rev-vdW-DF2 gives ordered Hf0.4Zr0.2Ti0.4S2 [C2, No. 5] (remark: doubtful: it includes the strain energy of another functional's geometry) a formation energy per atom of -1.66 eV per atom. vdW-DF-C09 gives Ti2Mo2CN [I-4m2] (remark: doubtful: it includes the strain energy of another functional's geometry) a formation energy per atom of -0.77 eV per atom. PBEsol+D3(BJ) predicts that Ga2AsBi [P3m1, No. 156] (remark: doubtful: it includes the strain energy of another functional's geometry) has a formation energy per atom of 0.04 eV per atom. PBE predicts that intermetallic Y2In [P63/mmc, No. 194] (remark: doubtful: it includes the strain energy of another functional's geometry) has a formation energy per atom of -0.39 eV per atom. PBE gives intermetallic PtCuSn2 [P-3m1, No. 164] (remark: doubtful: it includes the strain energy of another functional's geometry) a formation energy per atom of -0.21 eV per atom. PET-OMat-S (machine-learned potential) predicts that YScIn2N4 [Pmm2] has a formation energy per atom of -0.78 eV per atom. PBE+D3(BJ) gives titanium molybdenum sulfide (TiMoS4) [Pm, No. 6] a formation energy per atom of -1.09 eV per atom. PW91 predicts that potassium aluminum fluoride (KAlF4) [I-4m2, No. 119] (remark: doubtful: it includes the strain energy of another functional's geometry) has a formation energy per atom of -3.34 eV per atom. PET-MAD-S 1.6 (machine-learned potential) gives K3NaGa6 [I4mm] a formation energy per atom of -0.20 eV per atom. PET-OMat-S (machine-learned potential) gives Y2Sc5N7 [R-3m] a formation energy per atom of -1.88 eV per atom. MACE-MPA-0 (machine-learned potential) predicts that WTaSeTe3 [Pm] has a formation energy per atom of -0.35 eV per atom. r2SCAN+rVV10 gives ordered Si2.5Ge0.5N4 [I-4, No. 82] (remark: doubtful: it includes the strain energy of another functional's geometry) a formation energy per atom of -1.11 eV per atom. LDA gives In2GaAl3Sb6 [Cm] a formation energy per atom of -0.15 eV per atom. PET-OMat-S (machine-learned potential) gives GeBi2Te4 [R-3m] (remark: doubtful: it includes the strain energy of another functional's geometry) a formation energy per atom of -0.18 eV per atom. In experiments on GeBi2Te4 (R-3m), the formation enthalpy is -149.8 kJ/mol, or -0.2218 eV/atom (298 K, EMF). LDA gives a freestanding sheet of ordered ZrSnSe2.5S1.5 (remark: doubtful: it includes the strain energy of another functional's geometry) a formation energy per atom of -0.83 eV per atom. SevenNet-l3i5+D3(BJ) (machine-learned potential) predicts that a sheet of GaNbS2Se2 [Pm] (1 layer) has a formation energy per atom of -0.59 eV per atom. PBEsol gives hafnium zirconium titanium nitride (Hf3Zr2TiN6) [C2/m, No. 12] a formation energy per atom of -1.95 eV per atom. PBE+D3(BJ) predicts that ordered W0.5Mo0.5O2 [Cm, No. 8] has a formation energy per atom of -1.91 eV per atom. LAK gives Rb2Al2As2O7 [Imm2, No. 44] (remark: doubtful: it includes the strain energy of another functional's geometry) a formation energy per atom of -2.38 eV per atom. SevenNet-0 (machine-learned potential) gives Ta2Ti2P3N [I4/mmm] a formation energy per atom of -0.99 eV per atom. optB88-vdW gives Pb2SSe [R-3m] a formation energy per atom of -0.67 eV per atom. PET-OMat-S (machine-learned potential) gives intermetallic CuGaAl [F-43m, No. 216] a formation energy per atom of -0.14 eV per atom. PBE predicts that PdPBr [P212121, No. 19] has a formation energy per atom of -0.18 eV per atom. PBEsol predicts that Hf3CN2 [P6322, No. 182] has a formation energy per atom of -1.58 eV per atom. PET-OMat-S (machine-learned potential) gives PdPt3Ge2Si2 [Pm, No. 6] a formation energy per atom of -0.54 eV per atom. r²SCAN gives scandium aluminum oxide (ScAl3O6) [Cm, No. 8] a formation energy per atom of -3.37 eV per atom. r²SCAN gives Ti7CN6 [R-3m, No. 166] a formation energy per atom of -1.83 eV per atom. PET-MAD-S 1.6 (machine-learned potential) predicts that Mg8Si3Ge [Pm-3m] has a formation energy per atom of -0.25 eV per atom. PET-OMat-S (machine-learned potential) gives iridium aluminum silicide (Ir2AlSi2) [P-3m1, No. 164] a formation energy per atom of -0.60 eV per atom. LDA gives Hf2ZrS2Se4 [Cm, No. 8] (remark: doubtful: it includes the strain energy of another functional's geometry) a formation energy per atom of -1.45 eV per atom. PET-MAD-S 1.6 (machine-learned potential) gives Ge2Sb2Se2Te3 [Cm] a formation energy per atom of -0.09 eV per atom. PBE predicts that a freestanding sheet of Na2ReI3Br3 (remark: doubtful: it includes the strain energy of another functional's geometry) has a formation energy per atom of -0.79 eV per atom.